Calculated properties

## gaseous PtF5, name: platinum pentafluoride
ωB97M-V//ωB97X-D3(BJ) results
remark: not checked against measurements; far from the other functionals; probably too low, as the hole spreads too widely
ionization energy without geometry relaxation: 13.45 eV

## clean molybdenum (110) surface, tricarbonyl(cycloheptatriene)molybdenum adsorbed on a full inhibitor layer of aniline (bound by aniline → C6H6N* + ½ H2; 2.6 per nm²), less one molecule per cell,, 1.54 nm² supercell, gas pressure 10 Pa
transition-state theory on r²SCAN+rVV10 results
remark: not checked against measurements; the adsorbed molecule has taken so much charge that it has all but reacted; with estimated vibrations
log10 of the equilibrium fractional coverage of the molecular (non-dissociated) precursor state at 250 °C, ignoring its reactions: 0.0

## AlOF in amorphous form, reaction Al* + 3 F* + CO(g) → Al vacancy + AlF3(CO)(g) at a top Al atom (originally bonded to 4 F and 2 O), after surface restructuring, in a cell of 1.39 nm²
ωB97M-V//r²SCAN+rVV10 results
remark: not checked against measurements; one site of one small amorphous model
overall reaction energy per removed atom: 4.78 eV

## surface step CH3C(CH3)O* + O* → CH3C(CH2)O* + OH* on the (0001) face of ruthenium
r²SCAN+rVV10//rev-vdW-DF2 results
remark: the same calculation in rev-vdW-DF2 missed its lab check; the barrier may be too low, as DFT didn't follow the whole path
activation energy relative to the separately adsorbed reactants: 1.04 eV